DFT results

Compound & Symmetry & Functional & Magnetization M [μ_B/atom] \\
\hline
KCaCoCl$_{5}$ & C2/c & r²SCAN+U+rVV10 & 0.00 \\